Calculated properties

According to r2SCAN with HSE06 band edges, $\mathrm{V_{S}}$ in zinc-blende magnesium sulfide has an emission width at 300 K (electron capture at charge +2) of 0.59 eV.

At the r2SCAN with HSE06 band edges level, $\mathrm{Cr_{Mo}}$ in Mo$_2$YSbO$_9$ (space group C2/c) (crystallographic site 8f, atomic coordinates (0.25, 0.19, 0.7)) (remark: further charges may be stable) shows an emission width at 300 K (hole capture at charge -1) of 0.72 eV.

At the r2SCAN+rVV10 with HSE06 band edges level, the H_i defect in rhombohedral Cl6Cs2LiSc (space group R-3m, no. 166) shows an emission width at 300 K (hole capture at charge -1) of 0.75 eV.

At the r2SCAN with HSE06 band edges level, $\mathrm{O_{i}}$ in ZnTiB$_2$O$_6$ (space group P2$_1$/c) shows an emission width at 300 K (electron capture at charge -1) of 0.83 eV.

According to r2SCAN+rVV10 with HSE06 band edges, $\mathrm{Ba_{Rb}}$ in Ti$_2$RbBr$_9$ (space group P2/c) has an emission width at 300 K (hole capture at charge 0) of 0.31 eV.

At the HSE06 level, $\mathrm{V_{O}}$ in ordered Hf$_{0.5}$Ti$_{0.5}$O$_2$ (space group P$\bar{1}$) (Wyckoff site 2i, x = 0.29, y = 0.04, z = 0.38) (remark: further charges may be stable) shows an emission width at 300 K (hole capture at charge +1) of 0.69 eV.

At the r2SCAN with HSE06 band edges level, Fe on Ga's site in zinc-blende GaN (space group F-43m) shows an emission width at 300 K (electron capture at charge +1) of 0.41 eV.

According to DD-RSH-CAM, $\mathrm{Ta_{Li}}$ in LiNbO3-type lithium tantalate has an emission width at 300 K (hole capture at charge +3) of 0.75 eV.

At the r2SCAN with HSE06 band edges level, $\mathrm{V_{Sr}}$ in Mg$_3$SrSiN$_4$ (space group I4$_1$/a) (remark: further charges may be stable) shows an emission width at 300 K (electron capture at charge -1) of 0.50 eV.

According to r2SCAN with HSE06 band edges, $\mathrm{V_{Al}}$ in Al$_2$C$_3$N$_6$ (space group R$\bar{3}$c) has an emission width at 300 K (electron capture at charge -2) of 0.62 eV.

At the r2SCAN with HSE06 band edges level, $\mathrm{V_{P}}$ in Ga$_2$Ca$_3$P$_4$ (space group C2/c) (crystallographic site 8f, atomic coordinates (0.15, 0.09, 0.94)) (remark: further charges may be stable) shows an emission width at 300 K (hole capture at charge -1) of 0.32 eV.

At the r2SCAN with HSE06 band edges level, $\mathrm{Ru_{Si}}$ in 3C-silicon carbide shows an emission width at 300 K (electron capture at charge +1) of 0.35 eV.

At the r2SCAN with HSE06 band edges level, N on O's site in BaGa(BO3)F2 (space group P63/m) (remark: further charges may be stable) shows an emission width at 300 K (electron capture at charge 0) of 0.85 eV.

At the r2SCAN with HSE06 band edges level, $\mathrm{V_{Sr}}$ in YSr$_2$SbO$_6$ (space group P2$_1$/c) shows an emission width at 300 K (electron capture at charge -1) of 0.70 eV.

According to r2SCAN with HSE06 band edges, $\mathrm{Sn_{Bi}}$ in BiLuO$_3$ (space group C2/c) has an emission width at 300 K (electron capture at charge 0) of 0.67 eV.

At the r2SCAN with HSE06 band edges level, Ge vacancy in wurtzite-stannite Cu2HgGeS4 (space group Pmn21) (remark: further charges may be stable) shows an emission width at 300 K (hole capture at charge +1) of 0.25 eV.

At the r2SCAN+rVV10 with HSE06 band edges level, Cs vacancy in CsCdAsSe3 (space group P21/c) (remark: further charges may be stable) shows an emission width at 300 K (electron capture at charge 0) of 0.33 eV.

According to r2SCAN with HSE06 band edges, Pm on Na's site in KNaLaNbO5 (space group P4/nmm) has an emission width at 300 K (hole capture at charge +1) of 0.63 eV.

According to r2SCAN with HSE06 band edges, $\mathrm{Nb_{Mo}}$ in MoTmO$_4$F (space group C2/m) (remark: further charges may be stable) has an emission width at 300 K (electron capture at charge 0) of 0.64 eV.

According to r2SCAN+rVV10 with HSE06 band edges, C on P's site in Sr2CaP2 (space group Ibam) has an emission width at 300 K (hole capture at charge -1) of 0.35 eV.

At the r2SCAN with HSE06 band edges level, N on O's site in BaSr3O4 (space group Cmmm) (site 4i at 0 0.26 0) shows an emission width at 300 K (hole capture at charge -1) of 0.53 eV.

At the r2SCAN with HSE06 band edges level, $\mathrm{K_{Ba}}$ in BaSi$_7$N$_{10}$ (space group Pc) (remark: further charges may be stable) shows an emission width at 300 K (electron capture at charge 0) of 0.67 eV.

According to r2SCAN+rVV10 with HSE06 band edges, $\mathrm{V_{Li}}$ in CuLi$_2$NaBr$_4$ (space group I$\bar{4}$2m) (remark: further charges may be stable) has an emission width at 300 K (electron capture at charge 0) of 0.36 eV.

According to r2SCAN with HSE06 band edges, $\mathrm{Cl_{O}}$ in δ-bismuth triborate (4a position with (x, y, z) = (0.21, 0.31, 0.54)) (remark: further charges may be stable) has an emission width at 300 K (hole capture at charge 0) of 0.68 eV.

According to r2SCAN with HSE06 band edges, $\mathrm{V_{Si}}$ in BaSi$_2$O$_2$N$_2$ (space group Pbcn) has an emission width at 300 K (electron capture at charge +1) of 0.93 eV.

According to r2SCAN+rVV10 with HSE06 band edges, $\mathrm{V_{S}}$ in 1T-platinum disulfide has an emission width at 300 K (hole capture at charge -1) of 0.22 eV.

According to r2SCAN with HSE06 band edges, $\mathrm{K_{Ba}}$ in Zr$_2$Ba$_3$O$_7$ (space group I4/mmm) (Wyckoff 4e, x = 0, y = 0, z = 0.19) has an emission width at 300 K (electron capture at charge 0) of 0.63 eV.

According to r2SCAN+rVV10 with HSE06 band edges, $\mathrm{Ru_{In}}$ in zinc-blende indium phosphide (space group F$\bar{4}$3m) has an emission width at 300 K (hole capture at charge 0) of 0.23 eV.

At the r2SCAN+rVV10 with HSE06 band edges level, $\mathrm{V_{Ni}}$ in CdI2-type nickel dioxide (remark: further charges may be stable) shows an emission width at 300 K (hole capture at charge 0) of 0.25 eV.

At the r2SCAN with HSE06 band edges level, interstitial As in quartz-type BAsO4 (space group P3121) (remark: further charges may be stable) shows an emission width at 300 K (hole capture at charge -1) of 0.68 eV.

According to r2SCAN with HSE06 band edges, O vacancy in ceria (CeO2) (space group Fm-3m) (remark: further charges may be stable) has an emission width at 300 K (hole capture at charge +1) of 0.48 eV.

At the r2SCAN with HSE06 band edges level, $\mathrm{La_{Ba}}$ in BaPdS$_2$O$_8$ (space group C2/m) shows an emission width at 300 K (hole capture at charge 0) of 0.71 eV.